DFT results

- rhombohedral NiRh4Si2 in #166: DFT-r2SCAN magnetization M 0.20 μ_B/atom